| Formula | System | Theory | Remark | Result |
|---|---|---|---|---|
| reactant complex of the gas-phase reaction HfCp2Cl2 + Si(NH2)4 → Hf(NH2)Cp2Cl + SiCl(NH2)3 | singlet; second reactant: a molecular model of an amino group; surface modeled: silicon nitride | ωB97X-D3(BJ) | - | Si–Cl distance (bond formed in the reaction) 3.86 Å; silicon-chlorine bond order from Mayer analysis for the bond that the reaction forms 0.00 |
| bimolecular gas-phase exchange SiH3N(CH3)2 + TiCl4 → SiH2ClN(CH3)2 + TiHCl3 | - | ωB97X-D3(BJ) | - | r_Si–Cl (new bond in product 1) 2.07 Å; Mayer bond index for the Si-Cl bond formed in the first product 1.11; Hirshfeld charge of Si in the first product 0.36 e; new Ti–H bond length in the second product 1.65 Å; MBO(Ti–H) for the new bond in the second product 0.97; Hirshfeld partial charge q(Ti) in the second product 0.44 e |
| activated complex through which SiCl2(CH2CH3)2 and Zn(C2H5)2 exchange ligands in the gas phase to form SiCl(CH2CH3)3 and Zn(C2H5)Cl | reaction path with spin multiplicity 1 | ωB97X-D3(BJ) | - | length of the Si-Cl bond being cleaved 2.24 Å; MBO(Si–Cl) for the breaking bond 0.83; length of the Zn-C bond being cleaved 2.01 Å; MBO(Zn–C) for the breaking bond 0.78; distance between the Si and C atoms of the bond being made 2.66 Å; Mayer bond order of the incipient Si···C bond 0.27 |
| the gas-phase oxidative addition Cu(hfac) + SiH2Cl2 → Cu(SiH2Cl)(hfac)Cl | hfac: hexafluoroacetylacetonate | ωB97X-D3(BJ) | a species has a lower, rearranged form; a species is a high-lying triplet, not what would really form | r(Si···Cl) in the product (cleaved bond) 3.45 Å; Si-Cl Mayer BO (cleaved bond, product) 0.06; new Cu–Si bond length in the product 2.74 Å; MBO(Cu–Si) for the new bond in the product 0.30; new Cu–Cl bond length in the product 2.12 Å; MBO(Cu–Cl) for the new bond in the product 1.06 |
| transition state of the ligand-exchange reaction IrCl(CO)3 + SiH3N(CH3)2 → Ir(N(CH3)2)(CO)3 + SiH3Cl in the gas phase | reaction path with spin multiplicity 1 | ωB97X-D3(BJ) | - | distance between the Si and Cl atoms of the bond being made 2.07 Å; Mayer bond order of the incipient Si···Cl bond 1.05 |
| intermediate minimum on the potential energy surface for the gas-phase ligand exchange PtHCl(CO)2 + SiH4 → PtH2(CO)2 + SiH3Cl | singlet, containing the reactant's Pt–Cl bond and the product's Pt–H bond but no other reacting bond | ωB97X-D3(BJ) | - | Si–Cl distance (bond formed in the reaction) 3.26 Å; silicon-chlorine bond order from Mayer analysis for the bond that the reaction forms 0.06 |
| TS of the oxidative addition Mo(CH2CHCHCH2)2(g) + SiH2Cl2(g) → Mo(CH2CHCHCH2)2(SiH2Cl)Cl(g) | 2-step reaction in the singlet state, step 2 | ωB97X-D3(BJ) | - | silicon–chlorine distance for the bond that the reaction cleaves 2.35 Å; MBO of the Si–Cl bond that breaks in the reaction 0.51; Mo–Si distance (bond formed in the reaction) 2.41 Å; molybdenum-silicon bond order from Mayer analysis for the bond that the reaction forms 0.91; Mo–Cl distance (bond formed in the reaction) 2.59 Å; molybdenum-chlorine bond order from Mayer analysis for the bond that the reaction forms 0.62 |
| transition state for the gas-phase protolysis reaction SiH2ClOH + H2O → SiH2(OH)2 + HCl | reaction path with spin multiplicity 1 | ωB97X-D3(BJ) | - | length of the Si-Cl bond being cleaved 2.43 Å; MBO(Si–Cl) for the breaking bond 0.64; length of the H-O bond being cleaved 1.00 Å; MBO(H–O) for the breaking bond 0.84; distance between the Si and O atoms of the bond being made 1.88 Å; Mayer bond order of the incipient Si···O bond 0.64 |
| activated complex through which IrCl(CO)3 and SiH(CH3)3 exchange ligands in the gas phase to form IrH(CO)3 and SiCl(CH3)3 | 2-step reaction in the singlet state, step 2 | ωB97X-D3(BJ) | - | Si–Cl distance (bond formed in the reaction) 2.37 Å; silicon-chlorine bond order from Mayer analysis for the bond that the reaction forms 0.67 |
| the gas-phase ligand exchange SnH3Cl + SiH4 → SnH4 + SiH3Cl | - | ωB97X-D3(BJ) | - | new Si–Cl bond length in the second product 2.05 Å; MBO(Si–Cl) for the new bond in the second product 1.13; Hirshfeld partial charge q(Si) in the second product 0.34 e |
| transition state for the gas-phase protolysis reaction SiHClI2 + HI → SiHI3 + HCl | reaction path with spin multiplicity 1 | ωB97X-D3(BJ) | - | length of the Si-Cl bond being cleaved 2.35 Å; MBO(Si–Cl) for the breaking bond 0.65; length of the H-I bond being cleaved 2.13 Å; MBO(H–I) for the breaking bond 0.27; distance between the Si and I atoms of the bond being made 2.73 Å; Mayer bond order of the incipient Si···I bond 0.73 |